Compound & Symmetry & System & Method & Remark & Binding energy (positive if they attract) [eV] \\
\hline
Ru & P6$_3$/mmc & interstitial N paired with Al substituting for Ru, supercell of 96 sites, pair distance 1.99 Å, 2 shared host neighbours, N with 5 neighbouring Ru & RPBE on rescaled r2SCAN geometries & not checked against measurements; the interaction reaches far, so further shells and periodic images may matter & 0.350 \\